Calculated properties

Within BEEF-vdW on rev-vdW-DF2 geometries, an ordered monolayer of the thiol C12H10S (R-SH → RS* + H*, R = biphenyl-4-yl, H* on a surface anion) on clean AlN(10-10) (3.24 molecules/nm², 1 per cell) (remark: this kind of calculation missed its lab check; such changes were mostly too negative) is found to have a surface-dipole contribution to the work function change on coating (vacuum-level step, no band bending) of -0.38 eV. Hf(CH3)Cp2 adsorbed on Si-terminated HfSi(210) (axes b < c < a) was studied in RPBE//rev-vdW-DF2 (remark: the same calculation in rev-vdW-DF2 missed its lab check), where its formation energy, ΔE_form, using solid Hf, CH4 gas and H2 gas as references equals 12.40 eV. Within DFT (r2SCAN), Ge diffusion along the coincidence-site-lattice interface between Rh(111) and O-terminated α-quartz SiO2(0001) (commensurate 13:4 interface supercell, rotated 13.9°, SiO2 strained -1.5%/-1.5%) (remark: this method missed its lab check; an idealized interface; metastable, as the host can rebuild around the defect) is found to have a Ge interstitial(cy) migration barrier along [-101] of 1.33 eV and a Ge interstitial(cy) migration barrier along [1-21] of 1.33 eV. the gas-phase protolysis W(NH2)F5 + NH3 → W(NH2)2F4 + HF was studied in ωB97X-D3(BJ) (ωB97X-V for some structures), where its activation entropy at 298 K and 1 bar relative to the separated reactants on the singlet surface equals -162.4 J/(mol K) and its zero-point energy of the singlet transition state relative to the separated reactants equals 7.1 kJ mol⁻¹. Within hybrid DFT (HSE06), the gallium-vacancy pair (Ga_Mg–v_Mg) in magnesium oxide (charge 0, spin 1/2, about Cs symmetry, nucleus: Mg with 6 O at 2.01 to 2.23 Å, 2.23 Å from the atom with the most spin) (remark: HSE06, which gave the structure, may spread the hole too far; the isotropic part lacks core polarization) is found to have a ²⁵Mg A-tensor eigenvalue closest to zero of 3.88 MHz, a ²⁵Mg A-tensor eigenvalue ranked second by absolute value of 6.36 MHz and a largest-magnitude principal value of the ²⁵Mg hyperfine tensor of 6.36 MHz. single Cl atom on free-standing 1L h-BN with a 5-7-7-5 Stone–Wales defect (permeation TS, relaxed defect asymmetric about the sheet plane, one side designated upper) was studied in rev-vdW-DF2 on r2SCAN+rVV10 geometries (remark: bonds of the sheet break open; new bonds form within the sheet; the guest pulls one of the sheet's atoms from its place; the atom heals the defect), where its total spin moment Ms equals 1 Bohr magnetons. Within r2SCAN+rVV10, a shorted FeCAP made of (001)-oriented Pca21 Hf0.5Zr0.5O2 and (111)-oriented, titanium-terminated TiN electrodes (N = 8 cation planes, ordered alloy, strained rock-salt TiN fitted to the film, atomically sharp single-domain model, polarization referenced to cubic fluorite, Mo replacing the electrode metal in the plane touching the top interface, polarization directed toward the top interface) (remark: the same calculation in HSE06 missed its lab check) is found to have a φBn at the interface where P points from the electrode into the film of 0.98 eV, a φBn at the interface where P points from the film into the electrode of 1.95 eV, a hole SBH at the interface on the tail side of the polarization vector of 3.64 eV and a p-type SBH (polarization into the interface) of 2.68 eV. Within r2SCAN+rVV10 on r2SCAN geometries, an interstitial Pt impurity in hydrogenated silicon nitride dielectric (amorphous SiN:H, [H] = 20 at.%) (lowest-energy site per supercell, averaged over supercells) (remark: not checked against measurements; the glass is a bond-switching model; charge or spin leaves the guest in some cells; the guest binds to a flaw of the glass in some cells; inside a band) is found to have a transition level (4+/3+) above Ev of -0.75 eV and a triple donor level (3+/2+) above Ev of -0.59 eV. an unsupported (101) nanosheet comprising 6 cationic layers of t-ZrO2 (P42/nmc) (indexed with a = 3.6 Å, b = 3.6 Å, c = 5.2 Å, no adsorbates, Ca-doped in the second cation layer, 1 Ca on Zr sites and 1 O vacancy per 45 Å² cell) was studied in PBEsol on r2SCAN+rVV10 geometries (remark: not checked against measurements), where its energy of solution per Ca ion, rock-salt CaO taken up, monoclinic ZrO2 given off equals -0.713 eV per Ca and its vacuum-level offset of the doped film minus that of the undoped film (dopant-side face relative to the opposite face) equals -0.79 eV. Within DFT (r2SCAN), a calcium atom occupying an aluminum lattice site (Ca_Al) in cubic InAl3As4 [#215] (chemically ordered alloy) is found to have a number of unpaired spins in charge state 0 of 1 and a number of unpaired spins in charge state -1 of 0.0. Within LAK on r2SCAN+rVV10 geometries, γ-InSe (R3m) with 2 at.% of the In sublattice occupied by Sn (3.4×10^20 cm^-3) (bulk layered crystal, periodic array of neutral dopants, site beside 3 Se and 1 In (in its layer's upper half, along z), at the undoped r2SCAN+rVV10 lattice, site symmetry m, no spin-orbit coupling) (remark: not checked against measurements; another form is close in energy, and other methods may prefer it) is found to have a total magnetic moment per dopant of 1 Bohr magnetons, a local spin moment m_Sn of 0.10 Bohr magnetons and a magnetic moment on the nearest neighbors of Sn of 0.36 Bohr magnetons. An O atom (bonded to 1 In and 2 Zn; 3.92 Å from the defect) at an O vacancy holding two H (charge +2; as one H on metal and a hydroxyl; the missing O was bonded to 3 In; nearest metals In at 1.9 Å, In at 2.2 Å, In at 2.7 Å, In at 3.1 Å and In at 3.3 Å) in amorphous indium zinc oxide with an atomic In:Zn ratio of 5:1 was studied in DFT (r2SCAN) (remark: such values missed their lab check; a learned potential made the glass), where its NQCC C_Q for ¹⁷O equals 4.10 MHz and its asymmetry ηQ of the quadrupole coupling tensor equals 0.84. The V_Zr–Br complex in cubic zirconium nitride [#225] (Br with 6 N and 4 Zr neighbors, incl. vacancy formation, μ_Br from HBr with H2 released, μ_Zr from pure Zr) was studied in PBEsol on rescaled r2SCAN geometries (remark: not checked against measurements), where its heat of solution without zero-point correction equals 7.98 eV and its heat of solution with the ZPE correction calculated in r2SCAN equals 7.99 eV. Within harmonic transition-state theory on r2SCAN+rVV10//rev-vdW-DF2, cyclopentadienyl transfer from adsorbed Hf(N(CH3)2)(Cp) to the Hf/N-terminated HfN(100) surface to leave adsorbed Hf(N(CH3)2) (remark: the same calculation in rev-vdW-DF2 missed its lab check on barriers; close to its periodic image, so may depend on the cell's size) is found to have a decadic logarithm of the forward rate coefficient in s⁻¹ at 200 °C of -8.0, a decadic logarithm of the forward rate coefficient in s⁻¹ at 300 °C of -4.3, a decadic logarithm of the forward rate coefficient in s⁻¹ at 400 °C of -1.6 and a log10 kb (s⁻¹ per site, unit coverages) at 300 °C of 6.0. Within binary-encounter-Bethe (BEB) theory on G0W0 levels//ωB97X-D3(BJ), gaseous N2O (name: nitrous oxide) (remark: not checked against measurements) is found to have a Maxwellian EII rate coefficient at kT_e = 2 eV of 2.6e-17 m³/s, a Maxwellian EII rate coefficient at kT_e = 3 eV of 3.3e-16 m³/s, a Maxwellian EII rate coefficient at kT_e = 5 eV of 3e-15 m³/s and a Maxwellian EII rate coefficient at kT_e = 10 eV of 2.1e-14 m³/s. Within LAK on r2SCAN geometries, an O atom (bonded to 2 Ga and 1 Zn at 1.83 to 1.89 Å) in amorphous gallium zinc oxide with an atomic Ga:Zn ratio of 2:1 (defect-free, melt-quenched sample 5) (remark: such values missed their lab check; a learned potential made the glass) is found to have a NQCC C_Q for ¹⁷O of 5.56 MHz. Within HSE06-D3(BJ)//r2SCAN+rVV10, the etch step (*Ge)GeCl3 → *GeCl + GeCl2(g) (GeCl2 leaving; once the site has reacted with 2 HCl) on hydrogen-passivated Ge(100)-2×1 surface with one hydrogen atom on each dimer atom (lateral cell size: 1.28 nm²) (remark: r2SCAN+rVV10 missed its lab check on barriers) is found to have a reaction barrier height of 0.88 eV and an effective activation energy Ea,eff (largest rise from any state to any subsequent state, desorption included) of 1.30 eV. tin-doped Hf0.5Zr0.5O2 in the polar Pca2_1 phase, Sn on 6.25% of cation sites (epitaxially strained to the (001) plane of the polar phase at -2% biaxial strain, in its own lowest-energy orientation, single Hf15Zr15Sn2O64 SQS) was studied in DFT (r2SCAN) (remark: not checked against measurements), where its shortest edge length of the pseudo-cubic unit cell equals 4.946 angstrom, its intermediate pseudocubic lattice constant equals 5.170 angstrom and its largest pseudocubic lattice parameter equals 5.295 angstrom. Within DD-RSH-CAM, an indium atom occupying a lanthanum lattice site (In_La) in cubic lanthanum oxide [#206] (at the 8a Wyckoff position with 6 O nearest neighbours, average distance 2.45 Å) (remark: r2SCAN misplaces the host's 4f levels; the host's gap may be too wide) is found to have a transition level (0/2-) above Ev of 4.79 eV and a transition level (0/2-) below Ec of 1.42 eV. missing oxygen atom in amorphous In-Zn oxide with an In-to-Zn atomic ratio of 1:3 (153-atom supercell, sample 1) was studied in HSE06 + transition-state theory with r2SCAN prefactors (remark: a learned potential made the glass; not checked against measurements; corrected for the glass's own relaxation), where its log₁₀(D / cm² s⁻¹) in charge state +2 at 100 °C equals -20.9, its log₁₀(D / cm² s⁻¹) in charge state +2 at 200 °C equals -16.7, its log₁₀(D / cm² s⁻¹) in charge state +2 at 300 °C equals -14.0 and its log₁₀(D / cm² s⁻¹) in charge state +2 at 400 °C equals -12.2. The etch step (*Si)(*SiH)2Si• + CHF3(g) → (*Si)(*SiH)2SiF + CHF2(g) (the dangling bond taking F from CHF3) on Si(110), with one H on each top Si atom (1.25 nm² cell) was studied in rev-vdW-DF2//r2SCAN+rVV10 (remark: r2SCAN+rVV10 missed its lab check on barriers; semilocal DFT tends to lower or remove radicals' barriers), where its intrinsic activation barrier (referenced to the adsorbed reactants) equals 0.97 eV, its E(TS) − E(separated reactants) equals 0.80 eV, its E(TS) − E(adsorbed products) equals 1.21 eV and its effective activation energy Ea,eff (largest rise from any state to any subsequent state, desorption included) equals 0.97 eV. An O atom (bonded to H and C; donating an H bond to O) of intact adsorbed acetic acid on pristine Cu2O(111) (0.81 nm⁻² coverage) was studied in r2SCAN ΔSCF on r2SCAN+rVV10 geometries (remark: not checked against measurements; another termination may be more stable; the surface is metastable, as it has a lower form; includes a rearrangement of the slab), where its initial-state part of the O 1s BE shift, referenced to O bonded to H and C in gaseous AcOH equals 0.67 eV. A boron atom occupying a silicon lattice site (B_Si) in β-silicon nitride (charge q = 0, spin moment 1 μB, orientationally averaged) was studied in HSE06 (partly with r2SCAN force constants) + T-matrix and Boltzmann transport (remark: the same calculation in r2SCAN missed its lab check; leaves out scattering by the defect's spin or reorientation; this method makes the pure crystal's conductivity far too high; a defect's relative effect may be much too large), where its critical defect concentration for a 10% drop in κL at 300 K equals 2.3e+19 cm^-3 and its critical defect concentration for a 50% drop in κL at 300 K equals 4.3e+20 cm^-3. Within DFT (r2SCAN), hexagonal ruthenium [#194] (fully relaxed (0001)[2-1-10] shear deformation) (remark: past the first instability in r2SCAN) is found to have a length of the most stretched Ru–Ru bond at 21% shear strain of 2.991 angstrom.